* baddeleyite-type HfO2, hydrogen–aluminum complex (H_{i}–Al_{Hf}), total spin moment of 1 μB in the -1 charge state and 0 μB in the -2 charge state, with a metastable structure in the -1 charge state: HSE06 (remark: one charge is never the lowest (negative U); it has rearranged away from the named sites; such energies were too low in their lab check) vertical emission energy if radiative (electron capture at charge -1) 1.01 eV, vertical photoionization energy (electron release from charge -2) 4.60 eV